Within HSE06, Nb2TiMo4 in R3m (remark: doubtful: it includes the strain energy of another functional's geometry) is found to have a ΔEf of -0.08 eV/atom.

CaPdGa2Si in Imm2 was studied in AM05, where its density of states N(E) averaged over approximately EF ± 0.2 eV equals 0.306 states/eV per atom.

Within r2SCAN, TiWN2 in I41/amd is found to have a density of states N(E) averaged over approximately EF ± 0.2 eV of 0.524 states/eV per atom.

Within PBE0+SOC, CdIn4P4Se in R3m (applied [1-100]–[11-20] shear of +2.4%) is found to have a calculated Eg of 1.77 eV.

Within r²SCAN+D3(BJ)-ATM, Sr3Sc2O5Te in P4/mmm is found to have a calculated Eg of 2.81 eV.

Ba3Hf2O7 in I4/mmm ((100) in-plane biaxial strain of +1.5%) was studied in GW (G₀W₀@r²SCAN), where its calculated Eg (direct) equals 5.135 eV.

Within PBEsol, RhCu2Zn3 in P4/mmm is found to have a density of states N(E) averaged over approximately EF ± 0.2 eV of 0.293 states/eV per atom, a Voigt–Reuss–Hill shear modulus of 51.43 GPa, a VRH-averaged elastic modulus E of 138.6 GPa, a stiffness matrix element C11 of 184.3 GPa, a stiffness matrix element C12 of 134.7 GPa and a stiffness matrix element C13 of 142.6 GPa.

MnWPt10 in C2/m was studied in PBEsol (remark: not the ground state), where its bulk modulus K equals 277 GPa.